crystal, symmetry, system, functional, result
LiBeSb, P63mc, -, HSE, "density-of-states mass of the electrons in HSE06 1.39 mₑ; complexity factor of the electrons in HSE06 8; electron mass in HSE06, in the lightest direction 0.25 mₑ; electron mass in HSE06, in the heaviest direction 1.44 mₑ; least vertical distance from the electrons' band to the next, near its edge, in HSE06 0.63 eV; assured complexity factor of the electrons in HSE06 8"
MgGa2O4 (magnesium gallium oxide), "Imma, orthorhombic", -, HSE, "density-of-states mass of the electrons in HSE06 0.30 mₑ; complexity factor of the electrons in HSE06 1; electron mass in HSE06, in the lightest direction 0.29 mₑ; electron mass in HSE06, in the heaviest direction 0.32 mₑ; assured complexity factor of the electrons in HSE06 1; assured density-of-states mass of the electrons in HSE06 0.30 mₑ"
Cu2ZnGaSi2P3S3, "P31, trigonal", carriers: electrons, "HSE06 with spin-orbit coupling where it matters, at 300 K", density-of-states mass of the electrons in HSE06 1.93 mₑ
MgGaAsS, "R3m, rhombohedral", -, "HSE06 with spin-orbit coupling where it matters, at 300 K", density-of-states mass of the electrons in HSE06 0.12 mₑ